Ru thermal ALD on Ru(0001) with Ru(DMBD)(CO)3 as precursor, O2 as first co-reactant and NH3 as second co-reactant, doses: 10 Pa for 2 s then 100 Pa for 10 s then 100 Pa for 10 s, with 5 s purges, dmbd: 2,3-dimethylbutadiene | a mean-field microkinetic model on optB88-vdW//rev-vdW-DF2 (worse than guessing on published processes) (remark: this model missed its lab check; the model has no sink for the precursor's carbon, so any that stays limits growth; the window has gaps; near this end, may be a numerical spike) | minimum temperature of the ALD window, scanned from 50 to 400 °C 200 °C